At the r2SCAN level, MoSnO4 (P213) (+3% biaxial strain parallel to (001), zero out-of-plane strain) shows a lowest optical phonon frequency at Γ (imaginary shown as negative) of 40.31 cm⁻¹, a one-third of the trace of the high-frequency dielectric tensor of 4.086 and an orientationally averaged refractive index in the long-wavelength limit of 2.022. At the r²SCAN+D3(BJ) level, ordered ScOI0.5Br0.5 (C2/m) shows an electron effective mass m* of 2.12 m0. At the HSE06 level, ordered Sr1.75Ca0.25As (C2/m) shows a volume of 32.7 Å3/atom. At the mBEEF level, LaPdCuZn (R3m) (-3.6% (11-20) biaxial strain) shows a density of states N(E) averaged over approximately EF ± 0.2 eV of 0.518 states/eV per atom and a ⟨vF⟩ of 5.296 10⁵ m/s. According to SevenNet-l3i5 (machine-learned potential), BaLaZn2Si2 (P-3m1) (+2% biaxial strain in the (0001) plane, other dimensions held) (remark: without LO-TO splitting) has an ω_max(Γ) of 216 cm⁻¹. According to PBEsol, strontium hexafluoroplumbate(IV) (R-3) (shear strain of +6.75% between the [1-100] and [11-20] directions) (remark: doubtful: the cells may differ in a second way, such as a distortion that only some of them made, so their differences needn't come from the stated change) has a total (electronic + ionic) dielectric constant of 5.3. At the r2SCAN level, PdPtAuCu2 (Cm) (at 5 GPa) shows an a-axis length of 8.267 angstrom, a unit-cell parameter b of 3.899 angstrom, a cell parameter along the c axis of 5.776 angstrom, a crystal density of 14.96 g/cm^3, an average nearest-neighbor distance of 2.602 angstrom and a smallest first-neighbour distance of platinum of 2.597 angstrom. At the HISS level, Zr2Sn (I4/mcm) shows a density of states N(E) averaged over approximately EF ± 0.2 eV of 0.350 states/eV per atom, a shear modulus (VRH average) of 77.14 GPa, a Young's modulus E in the Hill approximation of 190.4 GPa, an elastic constant C11 of 201.3 GPa, an elastic constant C12 of 75.43 GPa and an elastic constant C13 of 70.09 GPa. According to r2SCAN, Ba2CaSnS4 (P2/m) (remark: doubtful) has a hole conductivity effective mass (directional harmonic mean) of 0.579 m0. According to PET-MAD-S 1.6 (machine-learned potential), KAg2YCl6 (R-3) (remark: without LO-TO splitting) has an ω_max(Γ) of 264 cm⁻¹. According to LDA, Cu2ZnI2Cl2 (Cmm2) has a polycrystalline transverse sound velocity of 1.687 km/s, an elastic Debye temperature θD of 194.5 K and an energy of mixing ΔE_mix (reference states: Cu2ZnI4 and Cu2ZnCl4, both in space group P-42m) of 20.15 meV per atom. According to DD-RSH-CAM, zincblende beryllium selenide (+1.6% (110) biaxial strain) has a computed bandgap of 3.86 eV. In experiments on unstrained BeSe (F-43m), the band gap is 4.0 eV. According to r2SCAN, Na2Li2CaP2 (R-3m) (uniaxial strain ∥ [1-100]: -1.6%) has a total (electronic + ionic) dielectric constant of 13.8. At the PBEsol level, BaCaZn (P4/nmm) shows a density of states N(E) averaged over approximately EF ± 0.2 eV of 0.912 states/eV per atom, a shear modulus (VRH average) of 13.32 GPa, a Young's modulus E in the Hill approximation of 32.62 GPa, an elastic constant C11 of 37.79 GPa, an elastic constant C12 of 11.33 GPa and an elastic constant C13 of 12.08 GPa. According to PBEsol+DMFT, Ti2MoZr6N3 (C2/m) has a largest long-lived d-shell local moment in the paramagnetic state of 0.186 μB, a highest instantaneous on-site magnetic moment of the d electrons of 1.794 μB and a mass enhancement factor of 1.082. According to PBEsol, Ir3Co (Pm-3m) (remark: without LO-TO splitting) has an ω_max(Γ) of 206 cm⁻¹. According to HSE06, HfNb3C2P2 (P3m1) has a ΔHf of -1.04 eV per atom. At the MS-B86bl level, Ti2AlN (R-3m) shows a volume of 13.4 Å3/atom. According to PET-OMAD-S (machine-learned potential), ScTi2Al4 (I4/mmm) has a volume of 17.1 Å3/atom. According to r2SCAN, VCrIr3Ni3 (P-6m2) has a ΔHf of -0.23 eV per atom. According to r²SCAN+rVV10, GaBNAs (P-6m2) (at 0.5 GPa) has a volume of 15.8 Å3/atom. According to HSE06, VSi2C3 (P3m1) has a total magnetic moment per atom of 0.17 μB/atom. At the LDA level, HfTi2S4Se2 (P-3m1) shows a ΔHf of -1.43 eV per atom. According to LDA, chalcopyrite CuAlS2 (I-42d) (+3% biaxial strain in the (110) plane) has a lowest optical phonon frequency at Γ (imaginary shown as negative) of 86.15 cm⁻¹.